Calculated properties

We ran MACE-MPA-0 (machine-learned potential) on PbSnSe3 (P4/mbm) and found that its elastic constant C11 is 43.04 GPa, its elastic constant C12 is 62.14 GPa, its elastic constant C13 is 26.37 GPa, its elastic constant C33 is 82.46 GPa and its elastic constant C44 is 16.88 GPa.

We ran LAK on In$_{2}$MgSiN$_{4}$ (I$\bar{4}$2m) (+2.4% biaxial strain parallel to (001), zero out-of-plane strain) and found that its calculated band gap is 1.77 eV.